[r2SCAN with spin–orbit coupling] Ca2TaN3 [Cmc21]: valence spin splitting = 6 meV, conduction spin splitting = 150 meV
[r2SCAN] Ni2FeGe [P4/mmm]: nearest neighbours (Fe–Ge) = 2.53 Å, nearest neighbours (Ni–Ni) = 2.53 Å
[HSE06] europous iodide [Pnma]: theoretical least direct gap = 3.26 eV, theoretical band gap with spin-orbit coupling = 3.02 eV
[r2SCAN] LiTaTeO6 [R3]: volume = 11.3 Å³ per atom
[r2SCAN] AuCuLa2Mg4 [Amm2]: theoretical band gap = 0.00 eV
[r2SCAN] Cu2Ga3 [C2/c]: mean Bader charge (Cu) = -0.24 e, mean Bader charge (Ga) = 0.16 e
[r2SCAN] NiRhSc4 [C2/c]: permittivity at 633 nm (ε1) = -1.2, permittivity at 633 nm (ε2) = 16
[r2SCAN+rVV10] Ca2Rb2Se6U [C2/m]: distance to the next valence band = 0.14 eV
[r2SCAN+U shifted to the HSE06 gap] CoO24P6V3 [P1]: refractive index at 589 nm (at 44° from c) = 2.46, refractive index at 589 nm (at 39° from b) = 2.50, refractive index at 589 nm (at 17° from a) = 2.54
[r2SCAN] EuSnYb [P63/mmc]: reflectance (450 nm) = 46 %, reflectance (550 nm) = 49 %, reflectance (633 nm) = 48 %, reflectance (650 nm) = 48 %
[r2SCAN+rVV10] Y2BiAs [P63/mmc]: reflectance (450 nm) = 42 %, reflectance (550 nm) = 37 %, reflectance (633 nm) = 37 %, reflectance (650 nm) = 36 %
[r2SCAN] La2MgSc [P4mm]: states at the Fermi level = 0.97 per eV per atom
[r2SCAN] Li4PaS4 [C2/m]: volume = 22.6 Å³ per atom
[r2SCAN+rVV10] CrSe6Tl3Y2 [C2/m]: formation energy = -1.27 eV per atom
[r2SCAN+rVV10] InAlS3 [Cmc21]: shear modulus = 19.0 GPa, Young's modulus = 49.1 GPa, Poisson ratio = 0.29, density = 3.55 g/cm³, hydrostatic bulk modulus = 33.1 GPa, universal anisotropy index = 4.8
[r2SCAN+U] CaCu3Ga2O12Sb2 [Pn-3]: field gradient Vzz (Ca) = 0.00 ×10²¹ V/m², field gradient Vzz (Cu) = -9.90 ×10²¹ V/m², field gradient's asymmetry (Cu) = 0.20, quadrupole coupling size (Cu) = 52.6 MHz, highest NQR line (Cu) = 26.5 MHz, field gradient Vzz (Ga) = -0.45 ×10²¹ V/m²